Calculated properties

HISS gives interstitial H near the interface of nitrided SiO2 on Si0.75Ge0.25(110) strained to Si (5.1 Å into the amorphous SiO2 from interface 2, bonded to 1 O at charge +1, bonded to 1 Si at charge -1) (remark: one site in one model; shallow levels aren't counted; its depth differs with its charge) a stable charge with the Fermi level at the VBM of Si0.75Ge0.25 of 1 e and a stable charge with the Fermi level at the CBM of Si0.75Ge0.25 of -1 e.